Calculated properties

According to r2SCAN, L12 NiPt3 (space group Pm-3m) has a density of states within about 0.4 eV of the Fermi level of 1.210 states/eV per atom, a spin polarisation near the Fermi level of -42.69 % and a largest spin moment on one atom of 1.031 μB.
According to PBE, PdCoFe2 (space group P4/mmm) has a lattice constant a of 2.754 Å, a lattice constant c of 6.744 Å, a density of 8.996 g/cm³, a mean distance to the nearest neighbour of 2.521 Å and a shortest distance between two atoms of 2.463 Å.
At the CHGNet 0.3.0+D3(BJ) (machine-learned potential) level, Cd2TeS (space group P-4m2) shows an energy of mixing from CdTe and CdS in the F-43m structure of 19.16 meV/atom.
According to HSE06, an ultrathin sheet of BiSb3Se2Te4 (space group Cm) (N = 2 layers) (remark: doubtful) has an electron affinity of 4.42 eV.
At the PBE level, the (010) surface of CdZn4S4Te (space group R3m) (6.0 Å film) shows a surface energy of 0.28 J/m².
In experiments on bulk Sn (α, Fd-3m), the band gap is 0.0 eV (0 K). At the PBEsol level, the (10-10) surface of hexagonal diamond Sn (space group P63/mmc) (4.0 Å film, hydrogen-capped) shows a theoretical smallest direct gap of 1.207 eV.
At the PBEsol level, a neutral vacancy on the Hf sublattice (site 1 of 2) in WMoHf2O10 (space group Cm) (28-site supercell) shows a mean outward shift of the defect site's first shell of neighbours of 0.283 Å and a largest shift of a host atom of 1.166 Å.
At the PBEsol level, a neutral vacancy on the Ge sublattice (site 2 of 4) in Si3Ge5 (space group Pmm2) (in-plane biaxial strain of +0.75%, (100) orientation (pseudocubic {110}), 32-atom simulation cell) shows a mean outward shift of the defect site's first shell of neighbours of -0.331 Å and a largest shift of a host atom of 0.440 Å.
According to PBEsol, TlCu2Se2(1 0 0) (space group I4/mmm) (7.6 Å thick film) has a density of states within about 0.2 eV of the Fermi level of 0.542 states/eV per atom.
At the WC level, AlGa4P4As(11-20) (space group R3m) (3.9 Å thick film) shows an ionization energy of 5.52 eV.
According to PET-OMat-S (machine-learned potential), the (11-20) surface of ZnSiP2 (space group P3m1) (7.6 Å film) has a surface energy of 0.49 J/m².
According to PBEsol, the (110) surface of TiGeSi (space group F222) (6.3 Å film) has a work function of 4.67 eV.
At the r2SCAN level, PbSnSeS (space group I-4m2) (remark: doubtful: it includes the strain energy of another functional's geometry) shows a formation energy of -0.52 eV per atom.
At the PBEsol level, a neutral vacancy on the N sublattice (site 8 of 8) in SnGe2Si3N8 (space group Pm) (28-atom supercell, referenced to the pure elements) (remark: doubtful) shows a formation energy of 3.90 eV.
At the TPSS level, Sb on the Sn site in zeta′-SnAu5 (1 out of 4) (remark: doubtful) shows a density of states within about 0.4 eV of the Fermi level of 0.260 states/eV per atom.
At the PET-OMAD-S (machine-learned potential) level, Tl2Ba(11-20) (space group P63/mmc) (10.5 Å thick film) shows a surface energy of 0.56 J/m².
According to MACE-MPA-0 (machine-learned potential), PdPt3Co4 (space group Cmmm) has a bulk modulus of 215 GPa.
At the PBE level, a (10-10)-oriented film of InSc2 (approximately 9 Å thick, with Hf on the outermost Sc sites) shows a work function of 3.96 eV.
According to LDA, the (11-20) surface of CoAl (space group P-6m2) (8.1 Å film) has a density of states within about 0.2 eV of the Fermi level of 0.876 states/eV per atom and a largest spin moment on one atom of 0.950 μB.
According to PBE+D3(BJ), an ultrathin sheet of PtSnS2Se2 (space group P2/m) (1-layer) has a cleavage energy of 0.43 J/m².
At the PBE level, CoFeMo4B4 (space group P4/m) shows a density of states within about 0.4 eV of the Fermi level of 0.633 states/eV per atom, a spin polarisation near the Fermi level of -10.31 % and a largest spin moment on one atom of 1.818 μB.
At the MACE-MPA-0 (machine-learned potential) level, Mg2AuCd (space group Fm-3m) shows a formation energy of -0.35 eV per atom.
According to r2SCAN+SOC, PtPb4 (space group P4/nbm) has a density of states within about 0.2 eV of the Fermi level of 0.475 states/eV per atom.
At the PBE level, Al5CuMoW (space group P4/mmm) shows a density of states within about 0.4 eV of the Fermi level of 0.157 states/eV per atom.
According to LDA, As on the C site (site 6 of 6) in TiSiC2 (space group P3m1) (1 out of 24) (remark: doubtful: the moment doesn't fit the electron count, so bands are partly filled on this k-mesh) has a net spin moment of the cell of 0.536 μB and a largest spin moment on one atom of 0.066 μB.
As measured, GaN (F-43m) has a band gap of 3.3 eV (zincblende, 0 K, direct). According to PBE0, cubic GaN has a theoretical widest gap near the Fermi level of 3.722 eV and a theoretical gap between filled and empty levels of 3.722 eV.
According to PBEsol, the (0001) surface of CoAlO3 (space group R-3) (4.3 Å film) has a surface energy of 1.88 J/m².
Experimentally, bulk SiC (β, sphalerite, F-43m) has a band gap of 2.3 eV (298 K). According to PBE, the (110) surface of 3C-SiC (space group F-43m) (10.8 Å film, hydrogen-capped) has a theoretical band gap of 1.81 eV.
According to PW91, CuNi3 (space group Pm-3m) (remark: doubtful) has a magnetic moment of 0.33 μB per atom.
At the SevenNet-l3i5 (machine-learned potential) level, Y2La4O9(1 0 0) (space group C2/m) (13.5 Å thick film) shows a surface energy of 1.21 J/m².
According to SevenNet-l3i5 (machine-learned potential), AlGa2SbAs2(1 0 0) (space group I-4m2) (6.2 Å thick film) has a surface energy of 0.54 J/m².
According to PBEsol, a neutral Al vacancy in Sc2InAlN4 (space group P3m1) (32-atom cell) has a net spin moment of the cell of 0.999 μB and a largest spin moment on one atom of 0.363 μB.